First-principles data

r2SCAN+U and HSE06 run on orthorhombic MgFeGeO4 (Imma) finished: frequency of the highest polar LO mode = 789 cm⁻¹
r2SCAN+rVV10 run on monoclinic SnTeSe4 (C2/m), temperature: 300 K finished: lattice thermal conductivity (κl) along [100] = 1.2 W/m·K, κph ∥ b = 5.4 W/m·K, c-axis lattice thermal conductivity = 4.9 W/m·K
r2SCAN run on alpha-Fe6Ga5, temperature: 600 K (remark: metallic, and in good metals electrons carry most of the heat; the lattice part leaves out scattering by electrons, so may be too high) finished: lattice thermal conductivity κL of an individual 100 nm crystallite along the a axis = 1.4 W/m·K, b-axis κph within one 100 nm crystallite = 1.2 W/m·K, κL ∥ c (within one 100 nm grain) = 1.2 W/m·K
r2SCAN + spin-orbit coupling run on γ-GeSe, holes (remark: The undoped crystal's own electrons and holes change the coefficient by 10 μV/K or more up to 10¹⁹ per cm³ at 300 K, up to 10²⁰ at 600 K and up to 10²⁰ at 900 K, and the second set's often at heavier doping and lower temperature too. Those values, of which some even have their sign reversed, hang on the gap, and on giving electrons and holes the same relaxation time. r2SCAN usually makes a gap too narrow. HSE06 gives these bands a gap of 0.21 eV) finished: Seebeck coefficient at room temperature and a carrier concentration of 1e+18 cm⁻³ = -93 μV K⁻¹, Seebeck coefficient at room temperature and a carrier concentration of 1e+19 cm⁻³ = 123 μV K⁻¹, Seebeck coefficient at room temperature and a carrier concentration of 1e+20 cm⁻³ = 80 μV K⁻¹